Calculated properties

Crystal  Symmetry  System  Functional  Remark  Result
Rb₂ReFCl₅  I4mm, no. 107  neutral Rb-site vacancy, 36-atom host supercell  DD-r2SCANH  -  theoretical widest gap near the Fermi level 3.061 eV; theoretical gap between filled and empty levels 0.000 eV; net spin moment of the cell 11 μB; largest spin moment on one atom 1.684 μB
GeS₂  I4̄2d, no. 122  substitutional Mg impurity at the Ge site, 1/10 substitution  r²SCAN  -  substitution energy 0.9 eV
Hg₂MgZn₇Se₂Te₈  Cm, no. 8  -  PBEsol  -  energy of formation -0.4 eV/atom
Y₃TaPt₁₂  P4/mmm, no. 123  neutral Pt on the Y site (site 2 of 2), 32-atom simulation cell, with respect to the elemental phases  optB88-vdW  doubtful: it includes the strain energy of another functional's geometry  defect formation energy 4.5 eV
CaFeO₂Cl  C2/m, no. 12  -  r²SCAN  not the ground state  largest spin moment on one atom 3.924 μB
SrLaSi₄  I4̄m2, no. 119  -  PBEsol  -  density of states within about 0.4 eV of the Fermi level 0.355 states/eV per atom
Hf2Ir5Pt  Pbam  neutral Ir vacancy (site 3 of 3), 32-atom cell  r2SCAN+SOC  -  density of states within about 0.4 eV of the Fermi level 0.634 states/eV per atom
Ti₅Pd (110) surface  P4/mmm, no. 123  t_film = 4.1 Å  r²SCAN  -  density of states within about 0.2 eV of the Fermi level 1.121 states/eV per atom
Ba₂CuO₃  Immm, no. 71  substitutional Hf impurity at the Ba site, 1/10 substitution  PBEsol  -  density of states within about 0.4 eV of the Fermi level 0.206 states/eV per atom
BaCu₂O₂  I4₁/amd, no. 141  substitutional Cs impurity at the Ba site, 1/6 substitution  r²SCAN  -  substitution energy 2.9 eV
Au6Cu5  Immm  -  MACE-MPA-0 (machine-learned potential)  -  bulk modulus 118 GPa
K₂B₂Se₇  P1̄, no. 2  neutral B on the Se site (site 3 of 4), 44-atom simulation cell, with respect to the elemental phases  PBEsol  -  defect formation energy 2.7 eV